GGA-PBEsol predicts that the (11-20) surface of AlGa2As3 in P3m1 (4.0 Å film) has a valence band maximum below the vacuum level of 5.39 eV.
PBE0@PBE gives the Ga3PAs2(11-20) surface in P3m1 (9.9 Å thick layer) a valence band maximum below the vacuum level of 5.81 eV.
HSE06@PBE predicts that the (010) surface of Ge2STe in Cm (4.0 Å film) has a valence band maximum below the vacuum level of 5.38 eV.
rSCAN predicts that the niobium phosphide(110) surface in I4_1md (8.2 Å thick layer) has a valence band maximum below the vacuum level of 4.04 eV.